First-principles data

PBEsol run on monoclinic Y2O3 (space group C2/m, monoclinic), Ba substitutional on Y (Ba_{Y}) (site 2 of 3), substituted fraction x = 1/12 finished: substitution energy = 5.13 eV
PBEsol run on Ca3SiO (space group Imma), C substituting for Si, 1 in 6 finished: substitution energy = 3.43 eV